r²SCAN predicts that Sn-site Sb (Sb_Sn) in rutile tin dioxide (charge state +1) (remark: such values missed their lab check, which had only other elements) has a Sn 3d binding-energy shift from the defect-free crystal in the initial-state approximation (average of 2 atoms 3.2 Å from the defect center) of 0.50 eV and a Sn 3d binding-energy shift from the defect-free crystal in the initial-state approximation (average of 3 atoms 3.7 Å from the defect center) of 0.36 eV.